Simulation summary

PBEsol gives Mg2Sc6O in Fm-3m (-1.5% biaxial strain in the (110) plane) a cell volume per atom of 19.8 Å3/atom.
HSE06 predicts that Ag$_2$HfMgSe$_4$ in I$\bar{4}$ has a compression modulus of 46 GPa.